DFT results

At the PET-OMat-S (machine-learned potential) level, Si2Ge3C3 in R3m shows a maximum zone-centre vibrational frequency of the computational cell of 648.6 cm^-1 and an excess enthalpy over a mechanical mixture of P-43m Si$_{5}$C$_{3}$ and P-43m Ge$_{5}$C$_{3}$ of 38.73 meV per atom. According to PBEsol, ordered Al$_{0.75}$Ga$_{0.25}$P in P-43m has a maximum zone-centre vibrational frequency of the computational cell of 433.7 cm^-1 and an excess enthalpy over a mechanical mixture of F-43m GaP and F-43m AlP of 3.120 meV per atom.